LDA run on Zn4Te3Se [P-43m] finished: lowest q = 0 optical phonon frequency ν_opt (minus sign if imaginary) = 53.27 cm-1, refractive index difference n_e − n_o = 0.000
PBEsol run on gray antimony (Sb), -1% isotropic strain within the (0001) plane finished: lowest q = 0 optical phonon frequency ν_opt (minus sign if imaginary) = 95.69 cm-1
PBEsol run on Cr₂Tl [I4/mmm], -3% isotropic strain within the (001) plane finished: lowest q = 0 optical phonon frequency ν_opt (minus sign if imaginary) = 111.1 cm-1
PBEsol run on α-Ga, biaxially strained by -4.5% in the (001) plane, cell otherwise fixed finished: lowest q = 0 optical phonon frequency ν_opt (minus sign if imaginary) = 96.33 cm-1
PET-OMat-S (machine-learned potential) run on CdLa2P2Te [P-6m2] finished: lowest q = 0 optical phonon frequency ν_opt (minus sign if imaginary) = 36.76 cm-1
PBEsol run on CaCu2Si2 [I4/mmm] finished: lowest q = 0 optical phonon frequency ν_opt (minus sign if imaginary) = 106.6 cm-1
PET-OMat-S (machine-learned potential) run on ZnCo₆P₄ [P-6m2] finished: lowest q = 0 optical phonon frequency ν_opt (minus sign if imaginary) = 104.6 cm-1
rev-vdW-DF2 run on InBN2 [P-6m2] finished: lowest q = 0 optical phonon frequency ν_opt (minus sign if imaginary) = -516.3 cm-1
PET-OMat-S (machine-learned potential) run on FeCoB₂ [P2₁/m] finished: lowest q = 0 optical phonon frequency ν_opt (minus sign if imaginary) = 197.7 cm-1
MACE-MPA-0 (machine-learned potential) run on LaLiTi₂O₆ [P4/mmm] finished: lowest q = 0 optical phonon frequency ν_opt (minus sign if imaginary) = -231.1 cm-1
r2SCAN run on Ge2Si [I-4m2], +2% biaxial strain in the (001) plane finished: lowest q = 0 optical phonon frequency ν_opt (minus sign if imaginary) = 93.68 cm-1
SevenNet-l3i5 (machine-learned potential) run on ordered W₀.₅Mo₀.₅N [Pmm2] finished: lowest q = 0 optical phonon frequency ν_opt (minus sign if imaginary) = 39.50 cm-1
PBEsol run on Pb2HfZrO6 [P4/mmm], at 3 GPa finished: lowest q = 0 optical phonon frequency ν_opt (minus sign if imaginary) = -125.7 cm-1
PET-OMat-S (machine-learned potential) run on ordered Ge₀.₂₅Si₀.₇₅ [P3m1], -1.2% isotropic strain within the (0001) plane finished: lowest q = 0 optical phonon frequency ν_opt (minus sign if imaginary) = 93.11 cm-1
PET-OMat-S (machine-learned potential) run on La₂AlRuO₆ [P4/mmm] finished: lowest q = 0 optical phonon frequency ν_opt (minus sign if imaginary) = -72.49 cm-1
r2SCAN+rVV10 run on bulk Janus 3R-MoSSe finished: lowest q = 0 optical phonon frequency ν_opt (minus sign if imaginary) = 208.6 cm-1
PBE run on cassiterite (SnO₂) finished: lowest q = 0 optical phonon frequency ν_opt (minus sign if imaginary) = 37.87 cm-1
PET-OMat-S (machine-learned potential) run on KTlH₄N₂ [Pm] finished: lowest q = 0 optical phonon frequency ν_opt (minus sign if imaginary) = -189.1 cm-1
PET-OMat-S (machine-learned potential) run on Ta₂ZrN₃ [P-6] finished: lowest q = 0 optical phonon frequency ν_opt (minus sign if imaginary) = 152.2 cm-1
MACE-MPA-0 (machine-learned potential) run on Ta₃Ge₂Si₄ [Fmm2] finished: lowest q = 0 optical phonon frequency ν_opt (minus sign if imaginary) = 91.55 cm-1
PBEsol run on YScInN₃ [I4mm] finished: lowest q = 0 optical phonon frequency ν_opt (minus sign if imaginary) = 108.2 cm-1
PET-OMAD-S+D3(BJ) (machine-learned potential) run on BiSbSe2Te [R3m] finished: lowest q = 0 optical phonon frequency ν_opt (minus sign if imaginary) = 53.46 cm-1
GFN1-xTB (tight binding) run on In2Al3NP4 [R3m] finished: lowest q = 0 optical phonon frequency ν_opt (minus sign if imaginary) = 35.74 cm-1
PET-OMat-S (machine-learned potential) run on MoSiC₂ [P6₃mc] finished: lowest q = 0 optical phonon frequency ν_opt (minus sign if imaginary) = 75.23 cm-1
PET-MAD-S 1.6 (machine-learned potential) run on V₂H [C222] finished: lowest q = 0 optical phonon frequency ν_opt (minus sign if imaginary) = 191.5 cm-1
revPBE run on CaF2-type NiSi₂, uniaxial strain ∥ [001]: -3%, transverse dimensions constant finished: lowest q = 0 optical phonon frequency ν_opt (minus sign if imaginary) = 305.8 cm-1
SevenNet-0 (machine-learned potential) run on In₂AlP₂As [P3m1] finished: lowest q = 0 optical phonon frequency ν_opt (minus sign if imaginary) = 52.84 cm-1
GFN1-xTB (tight binding) run on SnSi₅Ge₆ [Pm] finished: lowest q = 0 optical phonon frequency ν_opt (minus sign if imaginary) = 37.29 cm-1
PET-OMAD-S (machine-learned potential) run on WTe2, sheet, +1% biaxial strain in its plane finished: lowest q = 0 optical phonon frequency ν_opt (minus sign if imaginary) = 118.9 cm-1
PBE+D4 run on S [P3₁21], +2.4% isotropic strain within the (11-20) plane finished: lowest q = 0 optical phonon frequency ν_opt (minus sign if imaginary) = 140.7 cm-1
LDA run on Pb₂SnTiO₆ [P4mm] finished: lowest q = 0 optical phonon frequency ν_opt (minus sign if imaginary) = -77.43 cm-1, mean high-frequency relative permittivity = 6.767, n_∞ (orientational average) = 2.601
PBEsol run on TiHfCN [P4/mmm] finished: lowest q = 0 optical phonon frequency ν_opt (minus sign if imaginary) = 225.7 cm-1